r²SCAN gives orthorhombic Zr3NbN4 (space group Cmmm) an energy of formation of -1.7 eV/atom.
an optimally tuned hybrid (PBE-based, with a spin-orbit correction) predicts that rhombohedral ScH2Br (space group R-3m) has a calculated excess of the least direct gap over the band gap, by the optimally tuned hybrid of 0.19 eV.
r²SCAN predicts that orthorhombic Ni2GaSb (space group Cmcm) has a density of 8.30 g/cm³, an energy above competing phases of 44 meV/atom, a cohesive energy of 3.96 eV/atom and a states at Fermi level of 0.55 per eV per atom.
r²SCAN predicts that hexagonal PbBe4TiO7 (space group P63mc) has a calculated least direct gap of 3.25 eV.
DD-r²SCANH with spin-orbit coupling gives triclinic SrNb3Br9 (space group P-1) a calculated band gap of 2.0 eV.
r²SCAN gives the (100) surface of Cu2CdSnSe2S2 (space group C2) (remark: may be polar) a surface energy of 0.8 J/m2.
r²SCAN gives cubic Cu3Cd2Al (space group P4132) a shear modulus of 61 GPa and a Young's modulus of 156 GPa.
r²SCAN predicts that the neutral iridium vacancy (V_Ir) in monoclinic Ir19Al16Si26 (space group C2) (Ir-rich) has a defect formation energy of 0.3 eV.